Calculated properties

[MS-PBEl] ZrAl2Ge (space group I4/mmm): formation energy per atom = -0.5 eV/atom
[r2SCAN] Ti4AgAl5 (space group P4/mmm): formation energy per atom = -0.4 eV/atom
[PBEsol] HfNb3Ti2N6 (space group P3m1): formation energy per atom = -1.6 eV/atom
[PET-OMAD-S (machine-learned potential)] ordered Hf0.25Ti0.75N (space group Pmmm): formation energy per atom = -1.9 eV/atom
[r2SCAN] BePb3Sn2Te6 (space group C2/m): formation energy per atom = -0.3 eV/atom
[LDA] CsCd2GaSe4 (space group I-42m): formation energy per atom = -0.6 eV/atom
[LDA] IrRh3 (space group Pmmm): formation energy per atom = 0.0 eV/atom
[LAK] ScHf5 (space group P-62m): formation energy per atom = 0.0 eV/atom
[HSE06] ZrInSeS (space group R3m): formation energy per atom = -1.2 eV/atom
[RPA@r²SCAN] KHI2 (space group R-3m): formation energy per atom = -0.9 eV/atom
[optB88-vdW] ordered HfS1.25Se0.75 (space group Pm) (remark: doubtful: it includes the strain energy of another functional's geometry): formation energy per atom = -1.7 eV/atom
[PBEsol] AlYSn2 (space group I4/mmm): formation energy per atom = -0.5 eV/atom